DFT results

crystal; space group; method; remark; enthalpy of mixing ΔH_mix from the I4̄2d end members MgCdTe₂ and MgCdSe₂ [meV atom⁻¹]
Mg₂Cd₂Te₃Se; C2, no. 5; HSE06; doubtful: it includes the strain energy of another functional's geometry; 7.883